Relaxed structures from a DFT study of As on Ga's site at the P core of the Lomer edge dislocation in GaP (F-43m)

They can include metastable forms and reference structures, such as a clean host or a free molecule. Learned potentials proposed many of the starting structures, and made any amorphous part.

The defect in the dipole's cell (AsGa279P280), relaxed in r2SCAN:
560
Lattice="19.1433 -19.3605 -1.9294 19.1434 19.3605 1.9258 0 0 15.4207" pbc="T T T"
Ga 12.112 -11.534 -0.055
Ga 19.164 -17.305 -0.004
P 17.356 -15.876 -0.005
P 21.181 -15.925 -0.004
Ga 19.651 -11.779 -0.004
Ga 23.49 -11.812 -0.004
Ga 15.902 -11.682 -0.005
P 25.491 -10.464 -0.005
P 21.589 -10.395 -0.004
P 14.056 -10.292 0.013
P 17.813 -10.345 -0.001
P 10.208 -10.247 0.003
Ga 8.294 -6.411 -0.004
Ga 12.123 -6.411 -0.004
Ga 15.875 -6.31 -0.004
Ga 19.593 -6.227 -0.004
Ga 23.45 -6.216 -0.006
Ga 27.38 -6.134 -0.007
Ga 31.324 -6.134 -0.007
P 10.208 -5.161 0
P 6.458 -5.022 -0.002
P 13.959 -5.023 -0.003
P 17.66 -4.842 -0.004
P 21.47 -4.833 -0.005
P 25.355 -4.78 -0.008
P 33.349 -4.78 -0.008
P 29.352 -4.665 -0.008
Ga 8.999 -1.19 0
Ga 11.42 -1.193 0
Ga 5.325 -0.793 -0.001
Ga 15.091 -0.793 -0.002
Ga 1.469 -0.718 -0.001
Ga 18.948 -0.718 -0.003
Ga 22.832 -0.678 -0.008
Ga 35.872 -0.678 -0.009
Ga 26.794 -0.57 -0.005
Ga 31.911 -0.57 -0.005
P 18.786 -18.653 1.923
Ga 21.389 -14.559 1.923
Ga 17.568 -14.514 1.922
P 23.401 -13.208 1.923
P 19.532 -13.146 1.924
P 15.809 -13.003 1.927
Ga 14.072 -8.966 1.922
Ga 17.825 -9.002 1.924
Ga 21.599 -9.005 1.923
Ga 25.485 -9.032 1.922
Ga 10.208 -8.942 1.928
P 8.267 -7.699 1.925
P 12.149 -7.699 1.924
P 15.951 -7.626 1.921
P 19.691 -7.596 1.923
P 23.531 -7.62 1.922
P 27.418 -7.571 1.921
Ga 10.208 -3.883 1.928
Ga 6.578 -3.716 1.927
Ga 13.84 -3.717 1.926
Ga 17.466 -3.486 1.924
Ga 21.287 -3.458 1.923
Ga 25.225 -3.38 1.918
Ga 33.48 -3.381 1.918
Ga 29.352 -3.232 1.919
P 8.453 -2.429 1.927
P 11.965 -2.432 1.928
P 4.918 -2.13 1.926
P 15.498 -2.13 1.925
P 19.286 -2.069 1.924
P 23.146 -2.04 1.921
P 35.558 -2.04 1.92
P 27.153 -1.939 1.915
P 31.552 -1.939 1.915
Ga 7.859 1.828 1.926
Ga 12.557 1.828 1.926
Ga 3.884 2.009 1.926
Ga 16.533 2.009 1.925
Ga 20.396 2.055 1.924
Ga 24.186 2.103 1.914
Ga 34.517 2.104 1.912
Ga 27.788 2.671 1.89
Ga 30.914 2.67 1.89
P 10.208 2.979 1.925
P 5.988 3.325 1.925
P 14.428 3.325 1.925
P 18.379 3.435 1.924
P 22.204 3.484 1.923
P 25.771 3.748 1.897
P 32.931 3.747 1.897
Ga 8.268 7.409 1.925
Ga 12.148 7.409 1.924
Ga 16.07 7.548 1.924
Ga 19.909 7.582 1.924
Ga 23.658 7.678 1.922
Ga 27.449 7.826 1.871
P 10.208 8.875 1.924
P 14.069 8.896 1.924
P 17.971 8.964 1.924
P 21.747 9.016 1.926
P 25.505 9.069 1.94
Ga 16.111 13.144 1.923
Ga 19.967 13.134 1.924
Ga 23.686 13.051 1.922
P 18.09 14.527 1.923
P 21.9 14.518 1.924
P 29.351 4.273 2.149
P 25.493 -10.464 3.85
Ga 23.451 -6.215 3.849
Ga 27.38 -6.133 3.849
Ga 31.324 -6.134 3.848
P 25.356 -4.777 3.848
P 33.347 -4.778 3.848
P 29.352 -4.664 3.848
Ga 22.833 -0.676 3.849
Ga 35.87 -0.676 3.847
Ga 26.79 -0.584 3.839
Ga 31.914 -0.583 3.839
P 24.661 0.776 3.846
P 34.043 0.777 3.845
P 28.232 1.283 3.794
P 30.47 1.282 3.794
Ga 25.659 5.025 3.832
Ga 33.044 5.025 3.832
P 27.379 6.575 3.842
P 31.325 6.575 3.842
Ga 25.488 10.395 3.849
P 23.609 11.735 3.847
Ga 19.169 -17.308 3.851
P 17.363 -15.875 3.851
P 21.182 -15.925 3.851
Ga 19.661 -11.779 3.851
Ga 23.494 -11.812 3.85
Ga 15.919 -11.677 3.855
Ga 12.198 -11.438 3.868
P 21.596 -10.395 3.85
P 17.828 -10.342 3.851
P 10.208 -10.219 3.854
P 14.129 -10.22 3.873
Ga 8.293 -6.413 3.856
Ga 12.123 -6.413 3.856
Ga 15.873 -6.313 3.853
Ga 19.593 -6.227 3.851
P 10.208 -5.164 3.856
P 6.458 -5.023 3.855
P 13.959 -5.024 3.854
P 17.659 -4.844 3.852
P 21.47 -4.833 3.85
Ga 8.998 -1.191 3.855
Ga 11.42 -1.194 3.855
Ga 5.324 -0.793 3.854
Ga 15.091 -0.793 3.853
Ga 1.468 -0.719 3.853
Ga 18.948 -0.719 3.851
P 7.426 0.512 3.854
P 12.989 0.512 3.853
P 3.518 0.662 3.854
P 16.897 0.662 3.852
P 20.773 0.707 3.851
Ga 10.208 4.445 3.853
Ga 6.149 4.709 3.853
Ga 14.268 4.708 3.852
Ga 18.171 4.802 3.851
Ga 21.992 4.846 3.85
P 8.246 5.963 3.852
P 12.17 5.963 3.852
P 16.159 6.152 3.852
P 20.028 6.214 3.851
P 23.751 6.358 3.853
Ga 10.209 10.319 3.851
Ga 14.075 10.328 3.851
Ga 17.962 10.355 3.851
Ga 21.736 10.359 3.851
P 16.029 11.74 3.851
P 12.142 11.789 3.85
P 19.869 11.764 3.851
Ga 18.274 15.902 3.851
Ga 22.093 15.874 3.852
P 20.273 17.291 3.851
As 29.352 6.037 4.856
Ga 27.666 2.512 5.717
Ga 31.036 2.512 5.718
P 18.787 -18.653 5.779
Ga 21.396 -14.559 5.779
Ga 17.583 -14.515 5.78
P 23.406 -13.208 5.778
P 19.542 -13.145 5.779
P 15.836 -13.002 5.779
Ga 17.826 -9.002 5.781
Ga 21.6 -9.004 5.778
Ga 25.486 -9.032 5.777
Ga 10.208 -8.943 5.79
Ga 14.083 -8.947 5.808
P 8.267 -7.697 5.788
P 12.149 -7.697 5.788
P 15.961 -7.614 5.791
P 19.693 -7.596 5.779
P 23.532 -7.62 5.777
P 27.419 -7.571 5.776
Ga 10.208 -3.884 5.784
Ga 6.577 -3.716 5.784
Ga 13.841 -3.717 5.783
Ga 17.466 -3.487 5.78
Ga 21.287 -3.458 5.778
Ga 25.226 -3.378 5.775
Ga 33.478 -3.378 5.775
Ga 29.352 -3.231 5.775
P 8.453 -2.43 5.782
P 11.965 -2.433 5.783
P 4.918 -2.131 5.782
P 15.499 -2.13 5.781
P 19.286 -2.07 5.779
P 23.146 -2.039 5.777
P 35.557 -2.039 5.775
P 27.155 -1.932 5.773
P 31.549 -1.933 5.773
Ga 7.859 1.828 5.781
Ga 12.557 1.828 5.781
Ga 3.885 2.008 5.781
Ga 16.532 2.008 5.779
Ga 20.391 2.053 5.778
Ga 24.171 2.105 5.775
Ga 34.533 2.105 5.773
P 10.208 2.979 5.78
P 5.989 3.325 5.781
P 14.427 3.325 5.78
P 18.378 3.435 5.779
P 22.197 3.486 5.779
P 25.759 3.757 5.783
P 32.943 3.757 5.782
Ga 8.269 7.409 5.779
Ga 12.147 7.408 5.779
Ga 16.066 7.548 5.779
Ga 19.9 7.582 5.779
Ga 23.641 7.684 5.782
Ga 27.361 7.923 5.795
P 10.208 8.875 5.779
P 14.067 8.896 5.779
P 17.964 8.965 5.779
P 21.732 9.019 5.778
P 25.431 9.141 5.8
Ga 23.688 13.048 5.779
Ga 16.109 13.145 5.778
Ga 19.967 13.134 5.779
P 18.09 14.527 5.778
P 21.901 14.516 5.779
P 29.352 4.026 5.875
Ga 19.169 -17.307 7.707
P 17.365 -15.874 7.707
P 21.183 -15.925 7.707
Ga 19.656 -11.778 7.707
Ga 23.493 -11.812 7.706
Ga 15.908 -11.675 7.708
Ga 12.146 -11.512 7.706
P 25.492 -10.464 7.705
P 21.593 -10.394 7.706
P 10.208 -10.256 7.705
P 14.078 -10.265 7.716
P 17.82 -10.342 7.707
Ga 8.294 -6.41 7.717
Ga 12.123 -6.41 7.716
Ga 15.878 -6.305 7.719
Ga 19.594 -6.226 7.707
Ga 23.451 -6.215 7.704
Ga 27.38 -6.134 7.704
Ga 31.324 -6.134 7.703
P 10.208 -5.16 7.713
P 6.458 -5.021 7.713
P 13.96 -5.023 7.713
P 17.663 -4.839 7.712
P 21.471 -4.833 7.706
P 25.357 -4.778 7.702
P 33.347 -4.778 7.702
P 29.352 -4.665 7.702
Ga 8.998 -1.191 7.71
Ga 11.42 -1.194 7.711
Ga 5.324 -0.794 7.71
Ga 15.091 -0.793 7.709
Ga 1.469 -0.72 7.709
Ga 18.947 -0.72 7.708
Ga 22.832 -0.678 7.705
Ga 35.872 -0.678 7.704
Ga 26.785 -0.581 7.702
Ga 31.918 -0.581 7.702
P 7.426 0.511 7.709
P 12.989 0.511 7.709
P 3.519 0.662 7.709
P 16.897 0.662 7.707
P 20.772 0.707 7.706
P 24.658 0.778 7.704
P 34.046 0.778 7.703
P 28.228 1.3 7.685
P 30.475 1.299 7.685
Ga 10.208 4.445 7.708
Ga 6.151 4.709 7.708
Ga 14.265 4.708 7.708
Ga 18.164 4.802 7.707
Ga 21.977 4.845 7.707
Ga 25.668 5.096 7.709
Ga 33.036 5.095 7.708
P 8.248 5.963 7.707
P 12.169 5.963 7.707
P 16.154 6.152 7.707
P 20.018 6.215 7.707
P 23.724 6.359 7.706
P 27.426 6.572 7.698
P 31.277 6.572 7.698
Ga 10.209 10.319 7.706
Ga 14.075 10.328 7.706
Ga 17.96 10.355 7.707
Ga 21.734 10.36 7.708
Ga 25.477 10.414 7.735
P 16.028 11.74 7.706
P 23.599 11.747 7.717
P 12.142 11.789 7.705
P 19.867 11.765 7.707
Ga 18.273 15.902 7.706
Ga 22.094 15.874 7.708
P 20.273 17.291 7.707
Ga 29.352 5.333 7.794
P 18.787 -18.652 9.634
Ga 21.396 -14.558 9.634
Ga 17.582 -14.513 9.635
P 23.406 -13.208 9.634
P 19.542 -13.145 9.634
P 15.834 -13.001 9.634
Ga 10.208 -8.967 9.635
Ga 14.067 -8.974 9.646
Ga 17.824 -9.002 9.635
Ga 21.598 -9.004 9.633
Ga 25.485 -9.032 9.633
P 8.274 -7.707 9.639
P 12.143 -7.707 9.638
P 15.947 -7.631 9.64
P 19.69 -7.596 9.634
P 23.531 -7.619 9.632
P 27.418 -7.571 9.632
Ga 10.208 -3.882 9.642
Ga 6.578 -3.715 9.64
Ga 13.84 -3.716 9.64
Ga 17.467 -3.485 9.64
Ga 21.286 -3.459 9.634
Ga 25.224 -3.38 9.63
Ga 33.48 -3.381 9.629
Ga 29.352 -3.234 9.63
P 8.453 -2.428 9.639
P 11.965 -2.431 9.64
P 4.918 -2.13 9.639
P 15.499 -2.13 9.637
P 19.287 -2.069 9.637
P 23.145 -2.04 9.633
P 35.558 -2.04 9.631
P 27.154 -1.936 9.629
P 31.55 -1.936 9.629
Ga 7.859 1.828 9.636
Ga 12.556 1.828 9.636
Ga 3.885 2.009 9.637
Ga 16.531 2.009 9.635
Ga 20.391 2.053 9.634
Ga 24.177 2.113 9.632
Ga 34.527 2.113 9.63
Ga 27.699 2.563 9.63
Ga 31.004 2.563 9.63
P 10.208 2.979 9.636
P 5.989 3.326 9.636
P 14.427 3.325 9.635
P 18.376 3.435 9.635
P 22.195 3.486 9.635
P 25.76 3.766 9.63
P 32.943 3.766 9.629
Ga 8.269 7.409 9.635
Ga 12.148 7.409 9.635
Ga 16.067 7.549 9.635
Ga 19.904 7.583 9.635
Ga 23.652 7.686 9.635
Ga 27.414 7.848 9.632
P 10.208 8.875 9.634
P 14.068 8.897 9.634
P 17.967 8.965 9.634
P 21.74 9.019 9.634
P 25.482 9.096 9.643
Ga 16.109 13.145 9.633
Ga 19.966 13.134 9.635
Ga 23.682 13.056 9.646
P 18.089 14.527 9.634
P 21.896 14.522 9.64
P 29.352 4.103 9.709
P 28.23 1.277 11.549
P 30.472 1.276 11.549
Ga 19.169 -17.306 11.562
P 17.364 -15.874 11.561
P 21.183 -15.925 11.562
Ga 19.655 -11.778 11.562
Ga 23.492 -11.811 11.561
Ga 15.908 -11.675 11.561
Ga 12.141 -11.519 11.563
P 25.492 -10.464 11.56
P 21.592 -10.395 11.561
P 10.208 -10.258 11.561
P 14.073 -10.271 11.572
P 17.82 -10.342 11.562
Ga 8.296 -6.418 11.566
Ga 12.121 -6.418 11.566
Ga 15.869 -6.319 11.57
Ga 19.591 -6.228 11.563
Ga 23.45 -6.215 11.56
Ga 27.38 -6.134 11.559
Ga 31.324 -6.134 11.559
P 10.208 -5.164 11.568
P 6.461 -5.027 11.566
P 13.956 -5.028 11.566
P 17.655 -4.848 11.566
P 21.468 -4.835 11.561
P 25.356 -4.777 11.559
P 33.348 -4.777 11.559
P 29.352 -4.664 11.559
Ga 8.998 -1.189 11.566
Ga 11.42 -1.191 11.566
Ga 5.324 -0.792 11.565
Ga 15.091 -0.791 11.564
Ga 1.468 -0.717 11.565
Ga 18.948 -0.717 11.563
Ga 22.833 -0.675 11.56
Ga 35.871 -0.675 11.559
Ga 26.784 -0.588 11.56
Ga 31.92 -0.588 11.559
P 7.426 0.513 11.565
P 12.99 0.513 11.564
P 3.519 0.663 11.565
P 16.897 0.663 11.563
P 20.773 0.709 11.562
P 24.659 0.778 11.558
P 34.044 0.779 11.557
Ga 10.208 4.445 11.563
Ga 6.151 4.709 11.563
Ga 14.265 4.709 11.563
Ga 18.164 4.802 11.562
Ga 21.978 4.847 11.563
Ga 25.663 5.086 11.562
Ga 33.04 5.085 11.561
Ga 29.352 5.365 11.618
P 8.248 5.964 11.563
P 12.168 5.963 11.562
P 16.154 6.153 11.562
P 20.018 6.215 11.562
P 23.725 6.36 11.561
P 27.419 6.568 11.559
P 31.284 6.568 11.558
Ga 10.209 10.319 11.562
Ga 14.075 10.328 11.562
Ga 17.962 10.355 11.562
Ga 21.737 10.36 11.562
Ga 25.493 10.387 11.573
P 16.029 11.741 11.561
P 23.614 11.73 11.567
P 12.142 11.789 11.561
P 19.87 11.764 11.562
Ga 18.274 15.902 11.562
Ga 22.093 15.875 11.568
P 20.273 17.292 11.564
P 18.787 -18.653 13.489
Ga 21.395 -14.558 13.489
Ga 17.581 -14.515 13.49
P 23.405 -13.207 13.489
P 19.541 -13.146 13.489
P 15.837 -13 13.486
Ga 10.208 -8.965 13.485
Ga 14.061 -8.985 13.504
Ga 17.821 -9.005 13.492
Ga 21.596 -9.005 13.489
Ga 25.484 -9.032 13.488
P 8.274 -7.708 13.495
P 12.143 -7.708 13.494
P 15.94 -7.639 13.498
P 19.687 -7.598 13.49
P 23.529 -7.62 13.487
P 27.418 -7.572 13.487
Ga 10.208 -3.882 13.493
Ga 6.578 -3.715 13.491
Ga 13.84 -3.716 13.491
Ga 17.466 -3.485 13.49
Ga 21.286 -3.459 13.487
Ga 25.226 -3.379 13.487
Ga 33.479 -3.379 13.487
Ga 29.352 -3.23 13.486
P 8.453 -2.429 13.492
P 11.965 -2.431 13.493
P 4.918 -2.13 13.492
P 15.498 -2.13 13.49
P 19.287 -2.069 13.489
P 23.145 -2.041 13.486
P 35.559 -2.041 13.485
P 27.154 -1.934 13.49
P 31.551 -1.934 13.49
Ga 7.859 1.829 13.492
Ga 12.556 1.829 13.492
Ga 3.885 2.009 13.492
Ga 16.531 2.009 13.49
Ga 20.391 2.054 13.49
Ga 24.178 2.113 13.486
Ga 34.525 2.113 13.485
Ga 27.705 2.56 13.479
Ga 30.998 2.559 13.479
P 10.208 2.98 13.491
P 5.989 3.326 13.491
P 14.427 3.326 13.491
P 18.376 3.436 13.49
P 22.196 3.486 13.489
P 25.762 3.763 13.485
P 32.94 3.762 13.485
P 29.352 4.105 13.521
Ga 8.269 7.409 13.49
Ga 12.148 7.409 13.49
Ga 16.068 7.549 13.49
Ga 19.905 7.583 13.49
Ga 23.652 7.686 13.488
Ga 27.419 7.841 13.489
P 10.208 8.875 13.489
P 14.068 8.897 13.489
P 17.968 8.965 13.49
P 21.74 9.019 13.489
P 25.487 9.09 13.499
Ga 23.692 13.042 13.496
Ga 16.11 13.145 13.489
Ga 19.969 13.132 13.491
P 18.092 14.526 13.489
P 21.905 14.512 13.494
P 7.426 0.512 15.42
P 12.989 0.512 15.419
P 3.519 0.662 15.419
P 16.897 0.663 15.417
P 20.773 0.708 15.417
P 24.658 0.773 15.409
P 34.046 0.773 15.407
P 28.235 1.299 15.412
P 30.467 1.297 15.413
Ga 10.208 4.446 15.418
Ga 6.151 4.709 15.419
Ga 14.266 4.709 15.418
Ga 18.165 4.803 15.418
Ga 21.979 4.845 15.417
Ga 25.662 5.094 15.411
Ga 33.042 5.093 15.411
P 8.248 5.964 15.418
P 12.169 5.963 15.418
P 16.155 6.153 15.418
P 20.019 6.214 15.417
P 23.723 6.361 15.413
P 27.451 6.532 15.392
P 31.253 6.532 15.391
Ga 10.209 10.319 15.417
Ga 14.076 10.328 15.417
Ga 17.964 10.355 15.417
Ga 21.74 10.356 15.419
Ga 25.499 10.376 15.431
P 16.031 11.74 15.416
P 23.62 11.723 15.425
P 12.142 11.789 15.416
P 19.873 11.762 15.418
Ga 18.274 15.902 15.416
Ga 22.093 15.875 15.418
P 20.273 17.292 15.417
Ga 29.352 5.25 15.516
